| Compound | Symmetry | Case | Functional | Remark | Result |
|---|---|---|---|---|---|
| Sr2Pt(OH)8 | No. 14 | lithium atom occupying a strontium lattice site (LiSr), Δμ at the growth limit of lowest defect ΔHf | r2SCAN with HSE06 band edges | further charges may be stable | formation energy with Fermi level at valence band top (charge 0) 1.65 eV; formation energy with Fermi level at valence band top (charge -1) 3.15 eV |
| (100)-oriented Er5Mg24 surface | No. 217 | 2 Mg termination above 2 Er | DFT-r2SCAN | - | outer atoms move out from slab middle (Mg) 0.04 Å |
| Cs3BiO3 | P213 | (110) surface, ending in O over CsO2 | r2SCAN+rVV10 | - | filled surface states above valence top 0.45 eV; empty surface states below conduction bottom 0.24 eV; tensile surface stress averaged over directions 0.1 N/m |
| clinoenstatite (MgSiO3) | P21/c | interstitial Mg, in the growth that favours it most | r2SCAN with HSE06 band edges | further charges may be stable | formation energy with Fermi level in mid gap 1.36 eV |
| InGa3O6 | P-1 | Ga on In's site | r2SCAN with HSE06 band edges | - | emission width at 300 K (electron capture at charge +1) 0.65 eV |
| (111)-oriented B2 FeRh surface | - | half a plane of Fe termination above Rh | DFT-r2SCAN | - | outer atoms move out from slab middle (Fe) -0.15 Å |
| monoclinic AlNbO4 | - | native oxygen interstitial (O_i), Δμ at the growth limit of lowest defect ΔHf | r2SCAN with HSE06 band edges | - | formation energy with Fermi level at valence band top (charge +1) 1.31 eV; formation energy with Fermi level at valence band top (charge 0) 2.44 eV; formation energy with Fermi level at valence band top (charge -1) 4.81 eV; formation energy with Fermi level at valence band top (charge -2) 7.30 eV |
| BaSrIrGa | No. 160 | - | r2SCAN+rVV10 | - | states at Fermi level with spin-orbit coupling 0.57 per eV per atom |
| (110)-oriented TiAu2 surface | No. 139 | TiAu2 termination above TiAu2 | DFT-r2SCAN | - | outer atoms move out from slab middle (Au) 0.07 Å; outer atoms move out from slab middle (Ti) -0.10 Å |
| CaMgGe2O6 | No. 15 | antisite germanium on the magnesium sublattice (GeMg) | DFT-HSE06 | further charges may be stable | transition level above valence band (+2/0) 3.75 eV; transition level below conduction band (+2/0) 1.42 eV |
| BaZn2Si2O7 | Cmcm | K on Ba's site, in the growth that favours it most | r2SCAN with HSE06 band edges | further charges may be stable | formation energy with Fermi level in mid gap 0.21 eV |
| TiPt5Ga | P4/mmm | (001) surface, ending in half a plane of Ga over 2 Pt | DFT-r2SCAN | - | tensile surface stress averaged over directions 1.0 N/m |
| NiW0.125Mo0.875O4 | No. 13 | random mixed crystal | r2SCAN+U | - | volume 10.6 Å³/atom |
| SrYAuSe3 | Pnma | Se vacancy, site 4c at 0.24 0.25 0.34 | r2SCAN+rVV10 with HSE06 band edges | further charges may be stable | transition level above valence band (0/-2) 1.68 eV; transition level below conduction band (0/-2) 0.36 eV |
| Ruddlesden–Popper Ba3Sn2O7 | - | nitrogen atom occupying an oxygen lattice site (NO), 8g site at (0, 0.5, 0.1) | DFT-HSE06 | - | transition level above valence band (+1/0) 1.08 eV; transition level below conduction band (+1/0) 2.46 eV; transition level above valence band (0/-1) 2.20 eV; transition level below conduction band (0/-1) 1.34 eV |
| CdAl4Sb4S | No. 160 | antimony monovacancy (VSb), 3a (0, 0, 0.95) | r2SCAN+rVV10 with HSE06 band edges | further charges may be stable | transition level above valence band (+1/-1) 0.55 eV; transition level below conduction band (+1/-1) 0.79 eV |